Relaxed structures from a DFT study of Ni on Si's site in Si2N2O (Cmc21)

They can include metastable forms and reference structures, such as a clean host or a free molecule. Learned potentials proposed many of the starting structures, and made any amorphous part.

A periodic cell (N64NiO32Si63, charge -2, net moment 2 μB), relaxed in HSE06:
160
Lattice="4.4423 8.2515 -9.7118 -4.4423 -8.2515 -9.7118 -13.327 -2.7505 0" pbc="T T T"
N -1.958 -0.68 -18.671
Si -11.758 -3.57 -16.993
Si -10.441 -0.821 -16.998
Si -7.305 -0.827 -17.001
Si -1.582 -0.82 -16.999
O -13.334 -3.888 -16.769
O -8.88 -1.162 -16.741
N -11.393 -2.049 -16.259
N -6.391 -2.083 -16.237
N -2.492 -2.076 -16.244
N -6.907 0.656 -16.221
N -1.961 0.679 -16.245
Si -10.481 -4.684 -14.558
Si -7.331 -4.669 -14.559
Si -11.771 -1.912 -14.583
Si -6.018 -1.931 -14.565
Si -2.866 -1.926 -14.573
Si -10.434 0.826 -14.563
Si -7.292 0.818 -14.57
Si -1.584 0.835 -14.58
O -0.017 1.183 -14.351
O -8.902 -4.341 -14.348
O -4.441 -1.626 -14.332
O -8.866 1.133 -14.306
N -10.793 -6.24 -13.885
N -11.428 -3.422 -13.866
N -6.406 -3.429 -13.8
N -2.479 -3.429 -13.813
N -10.836 -0.677 -13.819
N -6.919 -0.685 -13.797
N -1.961 -0.672 -13.82
N -6.392 2.075 -13.806
N -2.511 2.069 -13.814
Si -10.471 -6.327 -12.172
Si -11.748 -3.589 -12.161
Si -7.334 -6.313 -12.111
Si -6.022 -3.586 -12.125
Si -2.864 -3.578 -12.14
Si -10.464 -0.841 -12.138
Si -7.304 -0.838 -12.129
Si -1.576 -0.818 -12.148
Si -6.03 1.927 -12.141
Si -2.885 1.922 -12.145
Si -1.568 4.663 -12.144
Si 1.584 4.673 -12.144
O -8.889 -6.693 -11.929
O -4.439 -3.897 -11.921
O -13.343 -3.842 -11.922
O -8.88 -1.147 -11.913
O -4.458 1.625 -11.895
O 0.009 4.35 -11.917
N -10.842 -4.834 -11.59
N -15.283 -7.576 -11.38
N -11.379 -7.594 -11.403
N -11.395 -2.06 -11.4
N -6.359 -2.066 -11.373
N -2.471 -2.078 -11.383
N -10.814 0.688 -11.391
N -6.933 0.675 -11.379
N -1.999 0.669 -11.381
N -6.412 3.427 -11.374
N -2.488 3.42 -11.382
N 1.944 6.185 -11.385
N -6.943 -4.81 -11.348
Ni -10.291 -4.6 -9.756
Si -16.188 -10.174 -9.707
Si -14.885 -7.417 -9.713
Si -11.72 -7.422 -9.709
Si -6.012 -7.419 -9.705
Si -11.802 -1.924 -9.711
Si -5.923 -1.915 -9.71
Si -2.816 -1.894 -9.707
Si -10.453 0.819 -9.712
Si -7.303 0.807 -9.707
Si -1.566 0.855 -9.722
Si -6.021 3.572 -9.709
Si -2.876 3.567 -9.712
Si -1.591 6.312 -9.713
Si 1.564 6.328 -9.713
Si -7.234 -4.607 -9.631
O -0.036 1.327 -9.571
O -13.321 -7.125 -9.497
O -4.433 -7.124 -9.472
O -4.37 -1.472 -9.503
O -8.874 1.131 -9.467
O -4.448 3.905 -9.489
O -0.012 6.627 -9.475
O -8.611 -4.092 -9.095
N -11.43 -8.99 -8.971
N -15.275 -8.924 -8.954
N -6.1 -3.452 -8.975
N -10.849 -0.666 -8.96
N -6.91 -0.705 -8.966
N -6.387 2.062 -8.956
N -2.538 2.058 -8.951
N -6.931 4.821 -8.953
N -1.94 4.794 -8.956
N 1.959 4.827 -8.959
N -10.783 -6.306 -8.937
N -6.896 -6.176 -8.945
N -11.562 -3.359 -8.925
N -2.487 -3.416 -8.949
N -1.867 -0.667 -8.947
Si -10.453 -6.322 -7.321
Si -7.321 -6.306 -7.29
Si -11.772 -3.568 -7.304
Si -5.933 -3.584 -7.277
Si -2.832 -3.563 -7.269
Si -7.312 -0.856 -7.302
Si -10.465 -0.849 -7.297
Si -1.54 -0.806 -7.259
Si -6.03 1.919 -7.278
Si -2.888 1.925 -7.276
Si -1.572 4.665 -7.282
Si 1.58 4.664 -7.289
O -8.884 -1.152 -7.06
O -8.872 -6.607 -6.97
O -4.457 1.606 -7.027
O 0.004 4.349 -7.047
O -13.335 -3.873 -6.892
O -4.378 -3.901 -6.931
N -6.951 0.659 -6.557
N -15.224 -7.556 -6.531
N -10.865 -4.827 -6.527
N -6.874 -4.819 -6.525
N -11.37 -2.064 -6.497
N -6.371 -2.08 -6.536
N -2.49 -2.047 -6.527
N -10.828 0.674 -6.531
N -1.961 0.698 -6.513
N -6.404 3.431 -6.535
N -2.499 3.43 -6.521
Si -10.465 -4.675 -4.881
Si -7.313 -4.675 -4.874
Si -6.015 -1.938 -4.86
Si -2.867 -1.918 -4.856
Si -10.454 0.819 -4.861
Si -7.308 0.8 -4.881
Si -11.756 -1.926 -4.849
Si -1.579 0.844 -4.84
O -8.885 -4.353 -4.64
O -4.442 -1.619 -4.611
O -8.88 1.127 -4.628
O -0.005 1.146 -4.592
N -11.37 -3.43 -4.088
N -6.39 -3.443 -4.101
N -2.472 -3.423 -4.102
N -10.846 -0.673 -4.088
N -6.951 -0.709 -4.115
N -1.964 -0.666 -4.091
N -2.494 2.088 -4.079
Si -11.759 -3.576 -2.427
Si -10.456 -0.828 -2.425
Si -7.313 -0.833 -2.432
Si -1.582 -0.813 -2.423
O -13.335 -3.889 -2.191
O -8.889 -1.169 -2.201
N -11.376 -2.073 -1.666
N -6.395 -2.09 -1.678
N -1.946 0.69 -1.665

A periodic cell (N64NiO32Si63, net moment 4 μB), relaxed in HSE06:
160
Lattice="4.4423 8.2515 -9.7118 -4.4423 -8.2515 -9.7118 -13.327 -2.7505 0" pbc="T T T"
N -1.955 -0.68 -18.668
Si -11.762 -3.575 -17.001
Si -10.447 -0.825 -17
Si -7.31 -0.839 -16.993
Si -1.578 -0.824 -16.998
O -13.332 -3.893 -16.756
O -8.882 -1.162 -16.751
N -11.382 -2.064 -16.25
N -6.385 -2.08 -16.24
N -2.495 -2.072 -16.243
N -6.926 0.659 -16.222
N -1.95 0.683 -16.243
Si -10.458 -4.682 -14.581
Si -7.314 -4.671 -14.565
Si -11.754 -1.908 -14.584
Si -6.01 -1.925 -14.569
Si -2.867 -1.924 -14.573
Si -10.444 0.831 -14.567
Si -7.305 0.819 -14.559
Si -1.575 0.831 -14.574
O -8.891 -4.354 -14.32
O -4.438 -1.611 -14.328
O -8.876 1.14 -14.309
O 0.001 1.143 -14.327
N -10.815 -6.208 -13.846
N -11.38 -3.425 -13.831
N -6.391 -3.43 -13.812
N -2.478 -3.424 -13.813
N -10.829 -0.679 -13.814
N -6.927 -0.687 -13.804
N -1.949 -0.677 -13.816
N -6.391 2.072 -13.811
N -2.495 2.073 -13.817
Si -10.445 -6.391 -12.184
Si -11.797 -3.524 -12.178
Si -7.287 -6.312 -12.132
Si -5.995 -3.573 -12.144
Si -2.854 -3.577 -12.143
Si -10.443 -0.823 -12.143
Si -7.3 -0.836 -12.133
Si -1.591 -0.824 -12.144
Si -6.021 1.924 -12.141
Si -2.879 1.925 -12.148
Si -1.57 4.665 -12.144
Si 1.575 4.671 -12.143
O -8.877 -6.584 -11.895
O -13.337 -3.893 -11.9
O -4.424 -3.889 -11.917
O -8.876 -1.157 -11.903
O -4.449 1.612 -11.903
O 0.003 4.348 -11.907
N -10.904 -4.852 -11.456
N -15.275 -7.574 -11.381
N -11.38 -7.58 -11.392
N -6.885 -4.823 -11.379
N -11.374 -2.067 -11.387
N -6.364 -2.069 -11.38
N -2.474 -2.077 -11.379
N -10.825 0.68 -11.385
N -6.934 0.676 -11.384
N -1.974 0.674 -11.387
N -6.401 3.428 -11.382
N -2.494 3.425 -11.384
N 1.946 6.178 -11.385
Si -16.199 -10.175 -9.712
Si -11.756 -7.451 -9.703
Si -14.904 -7.423 -9.711
Si -6.017 -7.424 -9.709
Si -7.23 -4.638 -9.698
Si -11.802 -1.885 -9.712
Si -5.958 -1.913 -9.712
Si -2.839 -1.909 -9.706
Si -10.451 0.829 -9.71
Si -7.305 0.817 -9.712
Si -1.587 0.846 -9.719
Si -6.019 3.577 -9.714
Si -2.881 3.573 -9.714
Si -1.576 6.309 -9.713
Si 1.569 6.327 -9.713
Ni -10.406 -4.617 -9.64
O -13.33 -7.116 -9.49
O -4.443 -7.11 -9.477
O -4.398 -1.524 -9.487
O -8.877 1.136 -9.468
O -0.035 1.272 -9.546
O -4.449 3.911 -9.48
O -0.006 6.639 -9.475
O -8.717 -4.147 -9.403
N -11.404 -8.972 -8.963
N -15.279 -8.93 -8.955
N -6.923 -6.175 -8.956
N -6.227 -3.439 -8.963
N -10.84 -0.673 -8.955
N -6.921 -0.693 -8.963
N -1.895 -0.675 -8.953
N -6.388 2.067 -8.959
N -2.535 2.062 -8.955
N -6.94 4.82 -8.957
N -1.942 4.801 -8.957
N 1.954 4.822 -8.957
N -10.826 -6.274 -8.929
N -11.534 -3.363 -8.917
N -2.494 -3.425 -8.95
Si -10.459 -6.34 -7.276
Si -7.313 -6.316 -7.289
Si -11.787 -3.566 -7.251
Si -5.967 -3.581 -7.276
Si -2.853 -3.575 -7.273
Si -10.457 -0.834 -7.284
Si -7.31 -0.845 -7.297
Si -1.571 -0.817 -7.268
Si -6.024 1.918 -7.288
Si -2.887 1.924 -7.279
Si -1.568 4.664 -7.284
Si 1.576 4.67 -7.285
O -8.883 -1.157 -7.055
O -8.879 -6.629 -7.016
O -4.409 -3.912 -6.974
O -4.456 1.605 -7.024
O 0.004 4.344 -7.045
O -13.346 -3.894 -6.945
N -15.245 -7.566 -6.53
N -10.849 -4.823 -6.53
N -6.916 -4.814 -6.534
N -11.377 -2.061 -6.504
N -6.376 -2.074 -6.532
N -2.503 -2.06 -6.528
N -10.825 0.68 -6.529
N -6.947 0.669 -6.545
N -1.958 0.69 -6.523
N -6.401 3.429 -6.534
N -2.502 3.431 -6.526
Si -10.46 -4.673 -4.862
Si -7.313 -4.672 -4.868
Si -6.011 -1.931 -4.859
Si -2.872 -1.922 -4.855
Si -10.454 0.827 -4.858
Si -7.318 0.809 -4.878
Si -1.574 0.831 -4.852
Si -11.756 -1.918 -4.841
O -8.885 -4.354 -4.63
O -4.443 -1.606 -4.604
O -8.88 1.143 -4.615
O -0.003 1.149 -4.602
N -11.376 -3.429 -4.094
N -6.392 -3.434 -4.101
N -2.487 -3.429 -4.102
N -10.836 -0.673 -4.091
N -6.94 -0.689 -4.106
N -1.954 -0.677 -4.098
N -2.495 2.074 -4.097
Si -11.759 -3.579 -2.427
Si -10.461 -0.828 -2.424
Si -7.321 -0.844 -2.437
Si -1.577 -0.828 -2.428
O -13.332 -3.894 -2.188
O -8.889 -1.154 -2.189
N -11.38 -2.072 -1.67
N -6.392 -2.078 -1.676
N -1.959 0.675 -1.669

A periodic cell (N64NiO32Si63, charge +1, net moment 5 μB), relaxed in HSE06:
160
Lattice="4.4423 8.2515 -9.7118 -4.4423 -8.2515 -9.7118 -13.327 -2.7505 0" pbc="T T T"
N -1.949 -0.683 -18.671
Si -11.763 -3.575 -17.003
Si -10.448 -0.825 -17.001
Si -7.307 -0.842 -16.987
Si -1.58 -0.825 -16.998
O -8.878 -1.158 -16.769
O -13.334 -3.881 -16.749
N -11.378 -2.064 -16.254
N -6.378 -2.073 -16.241
N -2.498 -2.071 -16.244
N -6.944 0.668 -16.215
N -1.974 0.681 -16.243
Si -10.46 -4.677 -14.587
Si -7.32 -4.67 -14.565
Si -11.762 -1.906 -14.592
Si -6.009 -1.926 -14.566
Si -2.869 -1.921 -14.573
Si -10.452 0.831 -14.567
Si -1.582 0.834 -14.576
Si -7.319 0.818 -14.539
O -8.895 -4.348 -14.319
O -4.439 -1.605 -14.325
O -8.884 1.146 -14.302
O -0.006 1.152 -14.34
N -10.816 -6.207 -13.851
N -11.39 -3.423 -13.839
N -6.39 -3.431 -13.814
N -2.479 -3.422 -13.813
N -10.833 -0.68 -13.818
N -6.932 -0.689 -13.803
N -1.951 -0.674 -13.817
N -6.391 2.071 -13.808
N -2.503 2.074 -13.818
Si -10.451 -6.378 -12.193
Si -11.805 -3.529 -12.19
Si -10.44 -0.824 -12.152
Si -7.294 -6.315 -12.132
Si -5.992 -3.574 -12.149
Si -2.856 -3.574 -12.145
Si -7.303 -0.842 -12.13
Si -1.598 -0.821 -12.145
Si -6.022 1.92 -12.132
Si -2.884 1.929 -12.148
Si -1.568 4.661 -12.146
Si 1.573 4.668 -12.142
O -8.887 -6.576 -11.875
O -13.343 -3.883 -11.891
O -4.422 -3.894 -11.916
O -8.879 -1.166 -11.902
O -4.451 1.608 -11.9
O 0.002 4.34 -11.9
N -10.925 -4.853 -11.464
N -15.268 -7.567 -11.379
N -11.372 -7.584 -11.391
N -6.883 -4.825 -11.383
N -11.377 -2.07 -11.39
N -6.367 -2.074 -11.381
N -2.48 -2.075 -11.38
N -10.828 0.672 -11.383
N -6.94 0.673 -11.384
N -1.975 0.679 -11.388
N -6.399 3.427 -11.382
N -2.498 3.429 -11.385
N 1.948 6.173 -11.385
Si -16.195 -10.177 -9.712
Si -11.802 -7.491 -9.737
Si -14.924 -7.419 -9.707
Si -6.007 -7.432 -9.717
Ni -10.351 -4.606 -9.722
Si -7.195 -4.642 -9.702
Si -5.964 -1.912 -9.714
Si -2.857 -1.911 -9.711
Si -11.805 -1.849 -9.737
Si -10.444 0.832 -9.714
Si -7.304 0.814 -9.711
Si -1.611 0.837 -9.719
Si -6.019 3.576 -9.712
Si -2.883 3.579 -9.715
Si -1.561 6.305 -9.718
Si 1.577 6.323 -9.714
O -13.338 -7.097 -9.468
O -4.438 -7.109 -9.483
O -4.408 -1.516 -9.49
O -8.876 1.131 -9.462
O -0.038 1.2 -9.513
O -4.45 3.912 -9.477
O 0.003 6.641 -9.471
O -8.692 -4.152 -9.398
N -11.373 -8.95 -8.958
N -15.275 -8.929 -8.958
N -6.906 -6.177 -8.964
N -6.215 -3.439 -8.961
N -10.838 -0.684 -8.95
N -6.93 -0.699 -8.964
N -1.921 -0.677 -8.955
N -6.385 2.063 -8.962
N -2.526 2.069 -8.953
N -6.941 4.818 -8.959
N -1.946 4.809 -8.956
N 1.953 4.814 -8.957
N -10.919 -6.219 -8.914
N -11.486 -3.368 -8.906
N -2.509 -3.423 -8.948
Si -7.305 -6.316 -7.305
Si -5.968 -3.582 -7.272
Si -2.86 -3.577 -7.268
Si -10.453 -0.824 -7.271
Si -7.31 -0.846 -7.297
Si -1.594 -0.816 -7.276
Si -6.021 1.917 -7.29
Si -2.886 1.928 -7.277
Si -1.569 4.665 -7.283
Si 1.573 4.672 -7.284
Si -10.476 -6.333 -7.22
Si -11.791 -3.559 -7.2
O -8.899 -6.634 -7.127
O -8.886 -1.164 -7.053
O -13.348 -3.908 -7.021
O -4.413 -3.918 -6.96
O -4.453 1.602 -7.025
O 0.003 4.342 -7.047
N -15.242 -7.565 -6.532
N -10.852 -4.816 -6.511
N -6.933 -4.816 -6.539
N -11.379 -2.057 -6.497
N -6.379 -2.076 -6.532
N -2.501 -2.063 -6.524
N -10.827 0.682 -6.525
N -6.948 0.668 -6.548
N -1.952 0.69 -6.525
N -6.401 3.428 -6.538
N -2.504 3.434 -6.525
Si -7.311 -4.67 -4.867
Si -6.008 -1.93 -4.862
Si -2.873 -1.922 -4.851
Si -10.451 0.834 -4.854
Si -7.318 0.81 -4.883
Si -10.458 -4.666 -4.831
Si -11.759 -1.906 -4.824
Si -1.579 0.832 -4.85
O -8.885 -4.349 -4.629
O -4.443 -1.599 -4.604
O -8.878 1.147 -4.615
O -0.006 1.156 -4.605
N -11.384 -3.424 -4.09
N -6.389 -3.434 -4.103
N -2.494 -3.432 -4.101
N -10.828 -0.669 -4.087
N -6.939 -0.688 -4.11
N -1.948 -0.679 -4.101
N -2.508 2.071 -4.097
Si -11.761 -3.578 -2.417
Si -7.314 -0.854 -2.446
Si -10.455 -0.825 -2.418
Si -1.577 -0.832 -2.43
O -13.332 -3.892 -2.181
O -8.881 -1.144 -2.176
N -11.373 -2.07 -1.67
N -6.384 -2.078 -1.677
N -1.963 0.671 -1.672

A periodic cell (N64NiO32Si63, net moment 4 μB), relaxed in HSE06:
160
Lattice="4.4423 8.2515 -9.7118 -4.4423 -8.2515 -9.7118 -13.327 -2.7505 0" pbc="T T T"
N -1.957 -0.68 -18.67
Si -11.763 -3.575 -17.003
Si -10.449 -0.825 -17.001
Si -7.311 -0.838 -16.994
Si -1.58 -0.824 -16.999
O -13.334 -3.893 -16.758
O -8.884 -1.162 -16.753
N -11.383 -2.064 -16.252
N -6.386 -2.08 -16.242
N -2.497 -2.071 -16.245
N -6.928 0.659 -16.224
N -1.952 0.684 -16.245
Si -10.459 -4.681 -14.583
Si -7.316 -4.671 -14.567
Si -11.756 -1.908 -14.586
Si -6.012 -1.925 -14.571
Si -2.869 -1.924 -14.574
Si -10.445 0.831 -14.569
Si -7.307 0.819 -14.561
Si -1.577 0.832 -14.576
O -8.892 -4.354 -14.322
O -4.44 -1.61 -14.329
O -8.877 1.141 -14.311
O -0.001 1.144 -14.328
N -10.817 -6.208 -13.848
N -11.382 -3.425 -13.832
N -6.392 -3.43 -13.813
N -2.48 -3.424 -13.815
N -10.831 -0.678 -13.816
N -6.929 -0.687 -13.805
N -1.951 -0.677 -13.818
N -6.393 2.072 -13.813
N -2.497 2.073 -13.818
Si -10.447 -6.39 -12.186
Si -11.799 -3.524 -12.18
Si -7.289 -6.312 -12.134
Si -5.996 -3.573 -12.146
Si -2.856 -3.577 -12.144
Si -10.445 -0.823 -12.145
Si -7.302 -0.836 -12.135
Si -1.593 -0.824 -12.146
Si -6.023 1.924 -12.143
Si -2.881 1.925 -12.15
Si -1.572 4.666 -12.145
Si 1.573 4.672 -12.144
O -8.879 -6.583 -11.896
O -13.338 -3.893 -11.902
O -4.425 -3.889 -11.918
O -8.878 -1.157 -11.904
O -4.451 1.612 -11.905
O 0.001 4.348 -11.909
N -10.906 -4.852 -11.458
N -15.276 -7.573 -11.383
N -11.381 -7.58 -11.394
N -6.887 -4.822 -11.381
N -11.376 -2.067 -11.389
N -6.366 -2.069 -11.381
N -2.476 -2.077 -11.38
N -10.827 0.68 -11.387
N -6.936 0.676 -11.385
N -1.975 0.674 -11.389
N -6.402 3.428 -11.383
N -2.496 3.426 -11.386
N 1.944 6.179 -11.386
Si -16.201 -10.175 -9.714
Si -11.758 -7.451 -9.704
Si -14.905 -7.423 -9.712
Si -6.019 -7.424 -9.711
Si -7.232 -4.637 -9.699
Si -11.803 -1.885 -9.714
Si -5.96 -1.913 -9.714
Si -2.841 -1.909 -9.708
Si -10.452 0.829 -9.712
Si -7.307 0.817 -9.714
Si -1.589 0.846 -9.72
Si -6.021 3.577 -9.715
Si -2.882 3.574 -9.715
Si -1.578 6.31 -9.714
Si 1.567 6.327 -9.714
Ni -10.408 -4.616 -9.641
O -13.331 -7.116 -9.491
O -4.445 -7.11 -9.478
O -4.4 -1.524 -9.489
O -8.879 1.136 -9.47
O -0.037 1.273 -9.548
O -4.451 3.911 -9.482
O -0.007 6.639 -9.477
O -8.719 -4.146 -9.404
N -11.406 -8.971 -8.964
N -15.281 -8.93 -8.957
N -6.925 -6.174 -8.958
N -6.228 -3.439 -8.964
N -2.495 -3.424 -8.951
N -10.842 -0.673 -8.956
N -6.923 -0.693 -8.964
N -1.897 -0.674 -8.955
N -6.389 2.067 -8.961
N -2.537 2.062 -8.956
N -6.942 4.82 -8.959
N -1.943 4.801 -8.959
N 1.952 4.823 -8.958
N -10.828 -6.274 -8.931
N -11.536 -3.362 -8.919
Si -10.46 -6.339 -7.278
Si -7.315 -6.316 -7.291
Si -11.789 -3.565 -7.253
Si -5.969 -3.581 -7.277
Si -2.855 -3.575 -7.275
Si -10.459 -0.834 -7.285
Si -7.312 -0.845 -7.299
Si -1.572 -0.817 -7.27
Si -6.026 1.918 -7.289
Si -2.888 1.925 -7.28
Si -1.57 4.664 -7.286
Si 1.574 4.67 -7.287
O -8.885 -1.157 -7.056
O -8.881 -6.629 -7.017
O -4.411 -3.912 -6.975
O -4.457 1.605 -7.025
O 0.003 4.345 -7.046
O -13.348 -3.894 -6.947
N -15.247 -7.566 -6.531
N -10.851 -4.822 -6.531
N -6.918 -4.814 -6.535
N -11.379 -2.061 -6.506
N -6.378 -2.073 -6.533
N -2.505 -2.06 -6.53
N -10.826 0.68 -6.53
N -6.949 0.669 -6.547
N -1.96 0.69 -6.525
N -6.403 3.429 -6.536
N -2.503 3.431 -6.528
Si -10.462 -4.673 -4.863
Si -7.315 -4.671 -4.869
Si -6.013 -1.93 -4.861
Si -2.873 -1.921 -4.856
Si -10.456 0.827 -4.859
Si -7.32 0.809 -4.879
Si -1.576 0.831 -4.854
Si -11.758 -1.918 -4.843
O -8.887 -4.354 -4.631
O -4.445 -1.605 -4.605
O -8.882 1.143 -4.617
O -0.005 1.149 -4.604
N -11.378 -3.429 -4.096
N -6.394 -3.434 -4.103
N -2.488 -3.429 -4.103
N -10.837 -0.673 -4.093
N -6.941 -0.689 -4.108
N -1.956 -0.676 -4.1
N -2.497 2.074 -4.098
Si -11.76 -3.579 -2.429
Si -10.463 -0.828 -2.425
Si -7.323 -0.844 -2.439
Si -1.579 -0.828 -2.43
O -13.333 -3.894 -2.19
O -8.891 -1.154 -2.19
N -11.382 -2.072 -1.672
N -6.393 -2.077 -1.678
N -1.96 0.675 -1.67

A periodic cell (N64NiO32Si63, charge -1, net moment 3 μB), relaxed in HSE06:
160
Lattice="4.4423 8.2515 -9.7118 -4.4423 -8.2515 -9.7118 -13.327 -2.7505 0" pbc="T T T"
N -1.958 -0.678 -18.671
Si -11.759 -3.573 -16.995
Si -10.449 -0.825 -16.997
Si -7.31 -0.832 -16.999
Si -1.58 -0.822 -16.999
O -13.334 -3.891 -16.763
O -8.883 -1.159 -16.749
N -11.388 -2.058 -16.25
N -6.389 -2.08 -16.241
N -2.494 -2.072 -16.243
N -6.922 0.66 -16.223
N -1.957 0.682 -16.246
Si -10.469 -4.678 -14.565
Si -7.322 -4.671 -14.566
Si -11.765 -1.917 -14.577
Si -6.014 -1.928 -14.569
Si -2.866 -1.923 -14.572
Si -10.445 0.825 -14.565
Si -7.303 0.818 -14.564
Si -1.579 0.833 -14.577
O -8.893 -4.345 -14.342
O -4.44 -1.615 -14.332
O -8.875 1.137 -14.312
O -0.01 1.168 -14.343
N -10.81 -6.213 -13.851
N -11.404 -3.425 -13.842
N -6.394 -3.431 -13.811
N -2.48 -3.426 -13.813
N -10.836 -0.679 -13.814
N -6.926 -0.686 -13.803
N -1.953 -0.674 -13.818
N -6.395 2.073 -13.809
N -2.505 2.071 -13.817
Si -10.456 -6.33 -12.157
Si -11.745 -3.58 -12.152
Si -7.317 -6.325 -12.131
Si -6.008 -3.582 -12.141
Si -2.858 -3.575 -12.142
Si -10.459 -0.834 -12.138
Si -7.307 -0.837 -12.133
Si -1.57 -0.82 -12.146
Si -6.026 1.925 -12.141
Si -2.882 1.922 -12.147
Si -1.572 4.665 -12.145
Si 1.577 4.671 -12.143
O -8.88 -6.675 -11.917
O -13.331 -3.862 -11.913
O -4.431 -3.889 -11.916
O -8.881 -1.147 -11.908
O -4.454 1.615 -11.902
O 0.003 4.349 -11.913
N -10.823 -4.825 -11.511
N -15.278 -7.575 -11.381
N -11.375 -7.587 -11.396
N -6.911 -4.827 -11.377
N -11.387 -2.062 -11.388
N -6.371 -2.072 -11.38
N -2.47 -2.075 -11.383
N -10.823 0.684 -11.387
N -6.934 0.674 -11.382
N -1.982 0.673 -11.385
N -6.405 3.427 -11.379
N -2.494 3.423 -11.385
N 1.944 6.181 -11.386
Si -16.197 -10.173 -9.709
Si -14.894 -7.421 -9.712
Si -11.74 -7.433 -9.715
Si -6.017 -7.421 -9.711
Ni -10.388 -4.612 -9.704
Si -7.245 -4.635 -9.691
Si -11.798 -1.902 -9.714
Si -5.957 -1.916 -9.714
Si -2.834 -1.906 -9.711
Si -10.454 0.826 -9.712
Si -7.306 0.815 -9.71
Si -1.578 0.848 -9.72
Si -6.022 3.576 -9.711
Si -2.88 3.572 -9.714
Si -1.583 6.315 -9.715
Si 1.566 6.329 -9.714
O -13.325 -7.119 -9.488
O -4.442 -7.112 -9.472
O -4.395 -1.522 -9.495
O -8.878 1.135 -9.469
O -0.034 1.283 -9.538
O -4.45 3.908 -9.484
O -0.008 6.634 -9.475
O -8.711 -4.137 -9.342
N -11.41 -8.97 -8.966
N -15.279 -8.927 -8.954
N -6.923 -6.176 -8.955
N -6.214 -3.444 -8.967
N -2.491 -3.423 -8.952
N -10.846 -0.668 -8.956
N -6.919 -0.695 -8.962
N -1.894 -0.672 -8.952
N -6.39 2.066 -8.956
N -2.535 2.061 -8.956
N -6.938 4.821 -8.955
N -1.944 4.802 -8.959
N 1.956 4.826 -8.957
N -10.809 -6.275 -8.933
N -11.541 -3.368 -8.923
Si -10.461 -6.332 -7.293
Si -7.319 -6.315 -7.29
Si -11.786 -3.569 -7.276
Si -5.965 -3.582 -7.279
Si -2.85 -3.572 -7.275
Si -10.462 -0.839 -7.29
Si -7.312 -0.844 -7.295
Si -1.564 -0.815 -7.267
Si -6.027 1.922 -7.281
Si -2.887 1.925 -7.28
Si -1.571 4.666 -7.285
Si 1.577 4.669 -7.287
O -8.885 -1.154 -7.057
O -8.88 -6.621 -6.999
O -4.406 -3.908 -6.974
O -4.456 1.606 -7.029
O 0.003 4.349 -7.048
O -13.347 -3.887 -6.928
N -15.244 -7.563 -6.53
N -10.857 -4.824 -6.529
N -6.91 -4.816 -6.533
N -11.377 -2.064 -6.505
N -6.378 -2.076 -6.534
N -2.503 -2.057 -6.529
N -10.828 0.678 -6.529
N -6.948 0.668 -6.544
N -1.961 0.691 -6.522
N -6.402 3.431 -6.532
N -2.498 3.43 -6.527
Si -10.465 -4.674 -4.869
Si -7.316 -4.674 -4.87
Si -6.016 -1.932 -4.859
Si -2.872 -1.921 -4.856
Si -10.453 0.824 -4.859
Si -7.309 0.813 -4.869
Si -1.578 0.835 -4.851
Si -11.757 -1.921 -4.847
O -8.889 -4.354 -4.634
O -4.445 -1.614 -4.609
O -8.881 1.136 -4.621
O -0.005 1.146 -4.603
N -11.375 -3.429 -4.092
N -6.393 -3.438 -4.103
N -2.483 -3.427 -4.102
N -10.841 -0.674 -4.091
N -6.945 -0.696 -4.11
N -1.958 -0.674 -4.098
N -2.496 2.078 -4.095
Si -11.759 -3.578 -2.427
Si -10.456 -0.829 -2.425
Si -7.312 -0.833 -2.433
Si -1.578 -0.824 -2.428
O -13.332 -3.897 -2.192
O -8.887 -1.16 -2.195
N -11.38 -2.072 -1.668
N -6.394 -2.084 -1.677
N -1.945 0.681 -1.671
